Calculated properties

1. Ni₂Al₃ (space group P-3m1), Os diffusing by the vacancy mechanism, substituting for Ni, as a complex with a vacant Ni site: PBEsol on r2SCAN geometries (remark: not checked against measurements; activation energies built on it missed their lab check) migration barrier (within the (001) plane) 2.92 eV, upper bound on the migration barrier (in all three dimensions) 2.93 eV, top of the highest hop in which the guest moves (above the lowest guest-vacancy pair) 2.92 eV
2. HfC (space group Fm-3m), Mn migration by the vacancy mechanism, on C's site, paired with a vacancy of C: optB86b-vdW on r2SCAN geometries (remark: not checked against measurements; activation energies built on it missed their lab check) migration barrier (in all three dimensions) 2.49 eV, top of the highest hop in which the guest moves (above the lowest guest-vacancy pair) 0.33 eV
3. NbSi₂ (space group P6₂22), diffusion of interstitial Be: RPBE on r2SCAN geometries (remark: not checked against measurements) migration barrier (along [100]) 1.60 eV, migration barrier (in all three dimensions) 1.93 eV, solution energy at the highest saddle (against bulk Be) 2.89 eV
4. TiSi (space group Pnma), Pd diffusing by the vacancy mechanism, substituting for Ti, with an Ti vacancy partner, cell setting b < c < a: optB86b-vdW on r2SCAN geometries (remark: not checked against measurements; activation energies built on it missed their lab check) migration barrier (along [010]) 3.17 eV, upper bound on the migration barrier (in all three dimensions) 3.62 eV, top of the highest hop in which the guest moves (above the lowest guest-vacancy pair) 1.33 eV
5. TiTaN2 (space group I41/amd), Pt migration by the interstitial mechanism, an ordered alloy: optB86b-vdW on r2SCAN geometries (remark: not checked against measurements) migration barrier (along [100]) 1.19 eV, migration barrier (in all three dimensions) 1.39 eV, solution energy at the highest saddle (against bulk Pt) 10.31 eV, energy of the true interstitial above the lowest form, where it takes a host atom's site 0.43 eV, migration barrier as a true interstitial, never resting on a host atom's site 0.76 eV
6. Nb (space group Im-3m), Sb diffusing by the vacancy mechanism, substituting for Nb, as a complex with a vacant Nb site: r²SCAN (remark: not checked against measurements) migration barrier (in all three dimensions) 0.79 eV, top of the highest hop in which the guest moves (above the lowest guest-vacancy pair) 0.76 eV, solute-vacancy binding energy (positive if they attract) 0.41 eV
7. cubic ZnS, diffusion of interstitial Na, path: the lowest for long-range travel, charge +1: r²SCAN (remark: not checked against measurements) migration barrier 0.98 eV, migration volume (positive if pressure raises the barrier) 8.1 Å³, slope of the migration barrier with tensile biaxial strain in the (001) plane (minimum over orientations) -50 meV/%, slope of the migration barrier with tensile biaxial strain in the (001) plane (maximum over orientations) -20 meV/%, slope of the migration barrier with tensile strain under uniaxial stress along [110] (minimum over orientations) -67 meV/%, slope of the migration barrier with tensile strain under uniaxial stress along [110] (maximum over orientations) 20 meV/%
8. Ni₂Si (space group Pnma), Sb diffusing by the vacancy mechanism, Sb_Ni + V_Ni start, lowest-energy pair with Sb on the Si site, axes b < a < c: PBEsol on r2SCAN geometries (remark: not checked against measurements; an upper bound; activation energies built on it missed their lab check) migration barrier (along [010]) 1.61 eV, upper bound on the migration barrier (within the (001) plane) 1.65 eV, upper bound on the migration barrier (in all three dimensions) 1.71 eV, top of the highest hop in which the guest moves (above the lowest guest-vacancy pair) 1.20 eV
9. VN (space group P-6m2), diffusion of interstitial Pt: PBEsol on r2SCAN geometries (remark: not checked against measurements) migration barrier (in all three dimensions) 1.23 eV, solution energy at the highest saddle (against bulk Pt) 15.19 eV
10. diffusion of the pair of substitutional W and a vacancy on Si sites in bulk MnP-type NiSi: PBEsol (remark: not checked against measurements) migration barrier 1.37 eV
11. diffusion of the pair of substitutional Cl and a vacancy on Si sites along the (131) twin boundary in C54 TiSi2, cell setting with a < b < c: r²SCAN (remark: not checked against measurements) migration barrier (along [10-1]) 2.01 eV, migration barrier (in the plane, perpendicular to [10-1]) 2.45 eV, migration barrier in the easiest direction minus the bulk's 0.85 eV, migration barrier in the easiest direction minus the bulk's, plus the segregation energy -0.66 eV
12. ZrSi₂ (space group Cmcm), diffusion of interstitial Co, axis convention c < a < b: PBEsol on r2SCAN geometries (remark: not checked against measurements) migration barrier (along [001]) 3.63 eV, upper bound on the migration barrier (within the (010) plane) 3.73 eV, upper bound on the migration barrier (in all three dimensions) 4.99 eV, solution energy at the highest saddle (against bulk Co) 2.20 eV